Computed values

TaNbSi2C4 [P3m1] was studied in hybrid DFT (HSE06), where its D(E) averaged from about 0.2 eV below to about 0.2 eV above E_F equals 0.297 states/eV per atom, its Hill shear modulus equals 101.0 GPa, its Young's modulus E in the Hill approximation equals 261.8 GPa, its C11 equals 406.2 GPa, its C12 equals 121.7 GPa and its C13 equals 111.3 GPa. Within r²SCAN+D4, triclinic Al2BrCl2I3 [P1] (remark: doubtful: it includes the strain energy of another functional's geometry) is found to have an enthalpy of formation of -1.29 eV per atom. tetragonal BGaN2 [P-4m2] was studied in r²SCAN50, where its calculated band-gap energy equals 7.37 eV. monoclinic Cd2HgSe2Te [Cm] was studied in hybrid DFT (HSE06), where its calculated band-gap energy equals 0.39 eV. monoclinic FRbS2Sn [P2_1/m] was studied in DFT (r2SCAN), where its volumetric mass density equals 3.882 g/cm3, its average nearest-neighbor distance ⟨d_NN⟩ equals 2.377 Å, its lattice constant a equals 7.923 Å, its b-axis length equals 3.717 Å, its cell length c equals 8.684 Å and its interaxial angle β in the conventional cell equals 106.0 °. rhombohedral AlGe2O6Ta [R-3m] was studied in MACE-MPA-0 (machine-learned potential), where its cell volume per atom equals 12.3 Å³ per atom. Within r²SCAN+D3(BJ), cubic BaSiF6 (barium fluorosilicate) [Fm-3m] (under biaxial strain of +1.5% in the (001) plane) is found to have a calculated minimum direct band gap of 7.655 eV. Within DFT (PBEsol), rhombohedral Te8Tl3Y3Zr [R-3m] is found to have a B_0 of 31 GPa. Within PET-MAD-S 1.6 (machine-learned potential), triclinic Ge4P4Ru [P1] is found to have a B_0 of 97 GPa. monoclinic MgS2SeTeZn3 [Pm] was studied in vdW-DF3-opt1, where its directionally averaged hole effective mass (harmonic mean) equals 0.422 m0 and its mixing energy relative to Zn4S2SeTe and Mg4S2SeTe in the Pm structure equals 40.33 meV atom⁻¹. tetragonal CaSr2Zn3 [P4/mmm] was studied in revTPSS, where its calculated band-gap energy equals 0.00 eV. tetragonal MgIn2Se4 (magnesium indium selenide) [I422] was studied in WC, where its cell volume per atom equals 25.3 Å³ per atom. Within r²SCAN+SOC, hexagonal GeIrPd [P-62m] is found to have a cell volume per atom of 15.1 Å³ per atom. Within DFT-LDA, LuIr [P63/mmc] (-1.2% uniaxial strain along [0001]) is found to have a D(E) averaged from about 0.2 eV below to about 0.2 eV above E_F of 0.973 states/eV per atom and an average Fermi velocity of 3.715 10⁵ m/s. Within GAM, VCr3Se3S3 [P1] (remark: not the ground state) is found to have a cell volume per atom of 20.1 Å³ per atom. Rb3LaI6 [C2/m] was studied in WC (remark: doubtful: it includes the strain energy of another functional's geometry), where its enthalpy of formation equals -1.67 eV per atom.